Computed values

With r2SCAN, we obtain for the C54 TiGe₂ (1 0 0) surface [Fddd, orthorhombic] (6.2 Å thick layer) an electronic density of states near the Fermi level (within about 0.2 eV) of 0.761 states/eV per atom.
With HSE06@PBE, we obtain for the Si (0 0 1) surface (H-terminated 8.2 Å slab) a CBM depth below vacuum of 3.4 eV.
With r2SCAN, we obtain for a (10-10) film of KSnAs (about 7 Å thick, with P for the outermost As) a valence band maximum below the vacuum level of 3.1 eV.
With LDA, we obtain for a 2D slab of Ge₂NBr [Pmn2₁, orthorhombic] (1 layer thick) (remark: doubtful: it includes the strain energy of another functional's geometry) a formation energy from the elements of -0.2 eV/atom.
Calculations on the alpha-CsReO₄ (0 0 1) surface [I4₁/amd, tetragonal] (14.7 Å thick layer) with r2SCAN yield a CBM depth below vacuum of 3.2 eV.
Calculations on a vanadium-for-W substitution (site 3 of 4) in ordered WS₁.₂₅Se₀.₇₅ [Pm, monoclinic] (V doping level: 12.5%) with PBE+D3(BJ) (remark: doubtful: the moment doesn't fit the electron count, so bands are partly filled on this k-mesh) yield a total spin moment per cell of 0.658 μ_B and a largest local magnetic moment (spin contribution) of 0.291 μ_B.
With PBE, we obtain for Y substituting for Hf in HfB2 [P-3m1] (1 in 18) an electronic density of states near the Fermi level (within about 0.4 eV) of 0.073 states/eV per atom.
Calculations on the AuPdSn₂ (11-20) surface [P-3m1, trigonal] (8.4 Å thick layer) with PET-MAD-S 1.6 (machine-learned potential) yield a surface energy of 0.9 J/m².
Calculations on Cs₃Rb₃Cl₃I₂Br [Cmm2, orthorhombic] with PBE yield an electron effective mass of 0.32 m_e.
With PBEsol, we obtain for Bi_Te in a sheet of Sc₂Se₂Te (1/7 substitution) an energy of substitution of 1.8 eV.
With PET-MAD-S 1.6 (machine-learned potential), we obtain for neutral Va_Ta in HfTa₂Mo₂C₅ [C2/m, monoclinic] (pure-element reservoirs, 30-atom supercell) a formation energy of 3.9 eV.
Calculations on the (010) surface of AgAlO2 [Pna21] (6.9 Å film) with HSE06@PBE yield a CBM depth below vacuum of 4.7 eV.
Calculations on a 2D slab of PbSnO₂ [P4mm, tetragonal] (1 layer thick) with LDA (remark: doubtful: it includes the strain energy of another functional's geometry) yield a formation energy from the elements of -1.3 eV/atom.
With PBEsol, we obtain for a sheet of As3SbSe3Te3 (remark: doubtful) a CBM depth below vacuum of 4.8 eV.
With PBE, we obtain for As_Si in B20 NiSi (1/16 substitution) a unit cell dimension a of 4.542 Å, an average bond length at the dopant site (7 nearest neighbors) of 2.536 Å and a lattice volume change on a per-atom basis of 1.575 %.
With PBE+D3(BJ), we obtain for a neutral Mg vacancy (site 1 of 2) in Mg2GeSiN4 [P21] (32-atom cell, from the pure elements) (remark: doubtful: it includes the strain energy of another functional's geometry) a formation energy of 6.8 eV.